DFT results

compound	space group	case	theory	remark	substitution energy [eV]
In3Ga3As4Sb2	Pmm2	Sn substituting for Sb (next to 4 In), 1 in 4	MS-PBEl	doubtful: it includes the strain energy of another functional's geometry	0.49